First-principles data

Calculations on a (111)-oriented Cu3Au-type VPt$_{3}$ surface (6.7 Å thick film) with DFT-PBEsol yield a γ$_{surf}$ of 2.06 J m-2.
With DFT-PBE, we obtain for the (010) surface of M'-YTaO4 [P2/c] (16.6 Å film) a γ$_{surf}$ of 0.58 J m-2.
Calculations on the (001) surface of rock-salt InN [Fm-3m] (11.8 Å film) with DFT-PBE yield a γ$_{surf}$ of 0.74 J m-2.
Calculations on a (100)-oriented MoP$_{2}$ surface [C2/m, #12] (14.9 Å thick film) with DFT-PBE yield a γ$_{surf}$ of 1.45 J m-2.
Calculations on a (010)-oriented GaNbO$_{4}$ surface [Cmmm, #65] (13.4 Å thick film) with DFT-PBE (remark: doubtful: it includes the strain energy of another functional's geometry) yield a γ$_{surf}$ of 0.12 J m-2.
Calculations on a (11$\bar{2}$0)-oriented ScTlSe$_{2}$ surface [R$\bar{3}$m, #166] (3.9 Å thick film) with PET-OMAD-S (machine-learned potential) yield a γ$_{surf}$ of 0.38 J m-2.
Calculations on a (100)-oriented t-HfO$_{2}$ surface (5.3 Å thick film) with DFT-PBEsol yield a γ$_{surf}$ of 1.91 J m-2.
Calculations on a (001)-oriented TiSe surface [Pnma, #62] (9.3 Å thick film) with DFT-PBE (remark: doubtful: it includes the strain energy of another functional's geometry) yield a γ$_{surf}$ of 1.26 J m-2.
With DFT-r2SCAN, we obtain for the (100) surface of stannite Cu2CdGeSe4 [I-42m] (5.7 Å film) (remark: doubtful: it includes the strain energy of another functional's geometry) a γ$_{surf}$ of 0.67 J m-2.
Calculations on a (11$\bar{2}$0)-oriented CoNiSi$_{2}$As$_{2}$ surface [R3m, #160] (8.2 Å thick film) with DFT-PBE yield a γ$_{surf}$ of 0.69 J m-2.
Calculations on the (100) surface of V2RuCoSi2 [Pmn21] (7.4 Å film) with RPBE (remark: doubtful: it includes the strain energy of another functional's geometry) yield a γ$_{surf}$ of 2.55 J m-2.
Calculations on a (110)-oriented CoCuAl surface [F$\bar{4}$3m, #216] (3.9 Å thick film) with SevenNet-l3i5 (machine-learned potential) yield a γ$_{surf}$ of 1.24 J m-2.
With r²SCAN+D3(BJ)-ATM, we obtain for a (11$\bar{2}$0)-oriented KO$_{3}$Br surface [R3m, #160] (14.8 Å thick film) a γ$_{surf}$ of 0.27 J m-2.
Calculations on a (11$\bar{2}$0)-oriented InGaPSb surface [R3m, #160] (8.6 Å thick film) with PET-OMAD-S (machine-learned potential) yield a γ$_{surf}$ of 0.34 J m-2.
Calculations on the (11-20) surface of NaLuS2 [R-3m] (7.7 Å film) with DFT-r2SCAN yield a γ$_{surf}$ of 0.93 J m-2.
Calculations on the (010) surface of WMo3 [Immm] (6.7 Å film) with DFT-PBEsol yield a γ$_{surf}$ of 3.33 J m-2.